{"formula": "Y2TaRu3", "sg": "Cmmm", "xc": "r²SCAN", "bulk modulus B [GPa]": 157}